Computed values

C (space group Fd-3m), Nb on C's site, charge 0, spin 1/2, about D2d symmetry, nucleus: C with 4 C at 1.49 to 1.56 Å, 2.6 Å from the atom with the most spin, mean of 8 alike by DD-PBE0 on HSE06 geometries -> isotropic ¹³C hyperfine coupling a 36.6 MHz, axial ¹³C hyperfine coupling b (A∥ = a + 2b) 1.85 MHz, net spin on the atom (in its Voronoi cell) 0.017 electrons
beta-SiC, silicon-site ruthenium (Ru_Si), 3C polytype, charge +1, spin 1/2, about D2d symmetry, nucleus: C with 4 Si at 1.88 to 1.89 Å, 4.75 Å from the atom with the most spin, mean of 4 alike by PBEsol on HSE06 geometries -> isotropic ¹³C hyperfine coupling a 3.51 MHz, axial ¹³C hyperfine coupling b (A∥ = a + 2b) 1.04 MHz, net spin on the atom (in its Voronoi cell) 0.009 electrons